{"formula": "CsRbH4P2", "sg": "Pm, no. 6", "xc": "r2SCAN+rVV10", "remark": "doubtful", "reciprocal of the direction-averaged inverse hole effective mass [mₑ]": 0.770}